Computed values

crystal; symmetry; system; theory; N(E) within ~0.2 eV of EF [states/eV per atom]
Ta4AuC2Sb; P-6m2; on the lattice of Ta4AuC2As; r2SCAN; 0.230